Calculated properties

RPBE//r²SCAN+rVV10 gives the reaction CH3O3S* + H2 → MeSO3H + H* at a full inhibitor layer of methanesulfonic acid (bound by MeSO3H → CH3SO3* + ½ H2; 5.7 per nm²) on bare Ru(0001) surface (1.57 nm² cell) (remark: r2SCAN+rVV10 missed its lab check on layers' densities and losses; the reference surface relaxed to a lower form) an E(adsorbed products) − E(separated reactants) of 0.81 eV, a net reaction energy with reactants and products at infinite separation of -0.15 eV and an energy required to desorb the gaseous product of -0.95 eV.
rev-vdW-DF2//r²SCAN+rVV10 gives the reaction H* + H* → H2(g) (recombinative desorption) at two neighbouring top atoms (Ga-H and Ga-H) on H-covered GaN(0001), strained by −1.5% in its plane (H on three top atoms in four, 1.02 nm² cell) (remark: not checked against measurements) a ΔE_rxn (separated products) of 2.23 eV, a reaction energy with products still adsorbed of 2.08 eV and an energy of desorption of the gaseous product of 0.15 eV.
optB88-vdW//r²SCAN+rVV10 predicts that the reaction O-H* + MoO2Cl2 → O-MoO2Cl* + HCl at a full inhibitor layer of butanethiol (bound by BuSH + OH* → C4H9S* + H2O; 3.3 per nm²) on a-HfO2 slab with 6.7 surface OH per nm² (1.19 nm² cell) (remark: not checked against measurements; one patch of a glass that a learned potential made) has an E(adsorbed products) − E(separated reactants) of -0.57 eV and a net reaction energy with reactants and products at infinite separation of -0.27 eV.
r²SCAN+rVV10//rev-vdW-DF2 gives the reaction TaCp(CO)3* → TaCp(CO)2* + CO* on Si-terminated TaSi2(10-12) (remark: this method puts whole depositions too far uphill; the surface itself rearranges) a reaction energy relative to isolated adsorbed species, without coadsorbate interactions of -0.60 eV.
optB88-vdW//rev-vdW-DF2 gives the reaction SiCl2I* → SiCl2* + I* on Si/Ti-terminated C54-TiSi2(131) (axes a < b < c) (remark: not checked against measurements) a reaction energy relative to isolated adsorbed species, without coadsorbate interactions of -0.95 eV.
r²SCAN+rVV10//rev-vdW-DF2 predicts that dissociation of adsorbed CH2CHCC into CHCHCC* and H* on Al-terminated Al3Ta(110) (remark: not checked against measurements) has a reaction energy relative to isolated adsorbed species, without coadsorbate interactions of 0.55 eV.
rev-vdW-DF2//r²SCAN+rVV10 gives the reaction EtSH → SH* + C2H5* (EtSH = ethanethiol) on bare Cu(111) surface (0.88 nm² cell) (remark: not checked against measurements) an E(adsorbed products) − E(separated reactants) of -0.64 eV.
ωB97M-V//r²SCAN+rVV10 predicts that the reaction C5H13O2Si* + H* → C3H8 + C2H6O2Si* at a full inhibitor layer of trimethoxy(propyl)silane (bound by Si(nPr)(OMe)3 + H* → SiC5H13O2* + CH4O; 1.6 per nm²) on a-Ta2O5 slab with 4.7 surface OH per nm² (1.27 nm² cell) (remark: r2SCAN+rVV10 missed its lab check on layers' densities and losses; one patch of a glass that a learned potential made; the gaseous product is hardly bound there; the slab has a lower form) has a ΔE_rxn (adsorbed products) of 1.31 eV.
r²SCAN+rVV10 gives the reaction B2H6 → B2H5* + H* (opening one of the surface's Si-Si bonds) on Si(110) slab with one H adsorbed on each Si atom of the top layer (1.25 nm² cell) (remark: not checked against measurements) an E(adsorbed products) − E(separated reactants) of 0.56 eV.
RPBE//r²SCAN+rVV10 gives the reaction Mo(cht)(CO)3 → Mo(cht)(CO)2* + CO* (Mo(cht)(CO)3 = tricarbonyl(cycloheptatriene)molybdenum) on bare Mo(110) surface (1.12 nm² cell) (remark: not checked against measurements) a reaction energy with the products still adsorbed and the surface annealed, referenced to the separated reactants of -2.84 eV.
PBE0-D3(BJ) on r²SCAN+rVV10 geometries predicts that the reaction Si-O + HF → Si-F + H-O of one molecule with one Si-O bond in organosilicate glass (SiCOH) with two methyl groups to three Si (modelled as Si27C18O45H54) (lowest found in a search over such bonds) (remark: the same calculation in r2SCAN+rVV10 missed its lab check on reaction energies; the glass is a bond-switching model) has a product-state energy with the free molecule plus empty glass as the zero of energy (negative = more stable) of -0.68 eV.
HSE06-D3(BJ)//r²SCAN+rVV10 predicts that the reaction O-[C4H12NSi]* + HfCl4 → O-HfCl3* + [C4H12NSi]Cl at a full inhibitor layer of bis(dimethylamino)dimethylsilane (bound by SiMe2(NMe2)2 + H* → SiC4H12N* + C2H7N; 2.1 per nm²) on a-SiO2 slab with 4.1 surface OH per nm² (1.45 nm² cell) (remark: not checked against measurements; one patch of a glass that a learned potential made; other bonds change too; the slab has a lower form) has an E(adsorbed products) − E(separated reactants) of -0.80 eV and a net reaction energy with reactants and products at infinite separation of -0.10 eV.